Simulation summary

crystal	space group	functional	remark	result
antiperovskite Co3InN	-	HSE06	-	average DOS within approximately ±0.2 eV of the Fermi level 0.130 states/eV per atom; spin polarisation near the Fermi level -16.08 %; highest spin magnetic moment among all atomic sites 1.167 Bohr magnetons
PdSiF6	R-3m	MS0	doubtful: it relaxed to a cell whose proportions differ from the given one's by over 8%	heat of formation -2.1 eV per atom
WNi3Mg2	P4/mmm	MS-B86bl	-	V/N 13 Å³ per atom
dihafnium nitride (Hf2N)	I41/amd	r2SCAN	-	V/N 16 Å³ per atom
KMg4Sb3	R-3m	PBEsol	-	V/N 30 Å³ per atom
TaNbNi2	P4/mmm	PET-OMAD-S (machine-learned potential)	-	second-order elastic constant C44 96.97 GPa; Poisson's ratio (Hill) 0.352; longitudinal sound velocity v_l (polycrystalline) 4.944 km/s; polycrystalline transverse sound velocity 2.363 km/s; elastic-constant Debye temperature T_D 329.4 K
ZnHg3Se4	I-42m	HSE06	-	calculated min. direct gap 0.360 eV
Pb4STe3	C2/m	r2SCAN	-	lowest ω_opt(Γ) (< 0 if imaginary) -26.29 cm-1